First-principles data

In2NP [R3m] by DFT-PBEsol => formation energy from the elements 0.06 eV/atom